With r2SCAN + spin-orbit coupling, we obtain for electrons in NdPt3B (P4mm) (remark: The undoped crystal's own electrons and holes change the coefficient by 10 μV/K or more up to 10²⁰ per cm³ at 300 K, up to 10²¹ at 600 K and up to 10²¹ at 900 K, and the second set's often at heavier doping and lower temperature too. Those values hang on the overlap, and on giving electrons and holes the same relaxation time. r2SCAN can close a real gap. In the DFT code and without spin-orbit coupling, HSE06 gives these bands no gap) a thermopower S with 1e+18 carriers/cm³ at 900 K of -4 μV/K, a thermopower S with 1e+19 carriers/cm³ at 900 K of -4 μV/K, a thermopower S with 1e+20 carriers/cm³ at 900 K of -4 μV/K and a thermopower S with 1e+21 carriers/cm³ at 900 K of -7 μV/K.
With HSE06 + spin-orbit coupling, we obtain for electrons as charge carriers in ScBr$_{3}$ (#148) a thermopower S with 1e+18 carriers/cm³ at 900 K of -833 μV/K, a thermopower S with 1e+19 carriers/cm³ at 900 K of -634 μV/K, a thermopower S with 1e+20 carriers/cm³ at 900 K of -436 μV/K and a thermopower S with 1e+21 carriers/cm³ at 900 K of -235 μV/K.
Calculations on holes in FeRuTe4 (P2/m) with r2SCAN + spin-orbit coupling (remark: The undoped crystal's own electrons and holes change the coefficient by 10 μV/K or more up to 10¹⁹ per cm³ at 600 K and up to 10²⁰ at 900 K, and the second set's often at heavier doping and lower temperature too. Those values hang on the gap, and on giving electrons and holes the same relaxation time. r2SCAN usually makes a gap too narrow) yield a thermopower S with 1e+18 carriers/cm³ at 900 K of 52 μV/K, a thermopower S with 1e+19 carriers/cm³ at 900 K of 125 μV/K, a thermopower S with 1e+20 carriers/cm³ at 900 K of 219 μV/K and a thermopower S with 1e+21 carriers/cm³ at 900 K of 109 μV/K.
Calculations on p-type carriers in Ag$_{2}$ZrTeO$_{6}$ (#148) with HSE06 + spin-orbit coupling yield a thermopower S with 1e+18 carriers/cm³ at 900 K of 878 μV/K, a thermopower S with 1e+19 carriers/cm³ at 900 K of 680 μV/K, a thermopower S with 1e+20 carriers/cm³ at 900 K of 482 μV/K and a thermopower S with 1e+21 carriers/cm³ at 900 K of 285 μV/K.
With HSE06 + spin-orbit coupling, we obtain for holes in Tl2AlF5 (Cmcm) a thermopower S with 1e+18 carriers/cm³ at 900 K of 689 μV/K, a thermopower S with 1e+19 carriers/cm³ at 900 K of 491 μV/K, a thermopower S with 1e+20 carriers/cm³ at 900 K of 297 μV/K and a thermopower S with 1e+21 carriers/cm³ at 900 K of 127 μV/K.
With HSE06 + spin-orbit coupling, we obtain for p-type carriers in Sr$_{3}$Al$_{2}$As$_{4}$ (#15) a thermopower S with 1e+18 carriers/cm³ at 900 K of 548 μV/K, a thermopower S with 1e+19 carriers/cm³ at 900 K of 352 μV/K, a thermopower S with 1e+20 carriers/cm³ at 900 K of 172 μV/K and a thermopower S with 1e+21 carriers/cm³ at 900 K of 56 μV/K.
Calculations on p-type carriers in Ag$_{2}$GeTe$_{3}$ (#36) with HSE06 + spin-orbit coupling yield a thermopower S with 1e+18 carriers/cm³ at 900 K of 38 μV/K, a thermopower S with 1e+19 carriers/cm³ at 900 K of 325 μV/K, a thermopower S with 1e+20 carriers/cm³ at 900 K of 221 μV/K and a thermopower S with 1e+21 carriers/cm³ at 900 K of 88 μV/K.
With r2SCAN + spin-orbit coupling, we obtain for holes in Y2Ru3Ge5 (Ibam) (remark: The undoped crystal's own electrons and holes change the coefficient by 10 μV/K or more up to 10²⁰ per cm³ at 300 K, up to 10²¹ at 600 K and up to 10²¹ at 900 K, and the second set's often at heavier doping and lower temperature too. Those values hang on the overlap, and on giving electrons and holes the same relaxation time. HSE06 gives these bands no gap) a thermopower S with 1e+18 carriers/cm³ at 900 K of 10 μV/K, a thermopower S with 1e+19 carriers/cm³ at 900 K of 10 μV/K, a thermopower S with 1e+20 carriers/cm³ at 900 K of 11 μV/K and a thermopower S with 1e+21 carriers/cm³ at 900 K of 20 μV/K.